Computed values

Task: estimate the r²SCAN result for RhZnSn (P4/nmm, #129) (remark: metallic, and in good metals electrons carry most of the heat).
Answer: Pugh ratio (K/G) 3.67, v_l 4.42 km/s, sound velocity v_T (shear mode) 1.98 km/s, average speed of sound 2.23 km/s, θ_Debye 259 K and glass limit of κ_lat 0.71 W/mK

Task: estimate the r²SCAN result for Ba2Au3Zn4Bi (P-4m2, #115) (remark: metallic, and in good metals electrons carry most of the heat).
Answer: Pugh ratio (K/G) 3.80, v_l 2.98 km/s, sound velocity v_T (shear mode) 1.31 km/s, average speed of sound 1.48 km/s, θ_Debye 153 K and glass limit of κ_lat 0.38 W/mK